Simulation summary

With HSE, we obtain for rock-salt manganese telluride a calculated least direct gap of 1.86 eV and a calculated band gap with spin-orbit coupling of 0.79 eV. When MnTe (B8, P63/mmc) is measured, the optical gap is 1.3 eV. When MnTe (NiAs type, P63/mmc) is measured, the smallest direct gap is 1.3 eV (approximate).